[PET-MAD-S 1.6+D3(BJ) (machine-learned potential)] Al₂Ga₂In₃Sb₇ (I4̄m2, no. 119): lowest optical phonon at the zone centre (negative if imaginary) = 31.50 cm⁻¹, mean lattice thermal conductivity at 300 K = 10.63 W/(m K), lattice thermal conductivity across the c axis at 300 K = 12.67 W/(m K), mean lattice thermal conductivity at 300 K with a single isotope of each element = 10.71 W/(m K)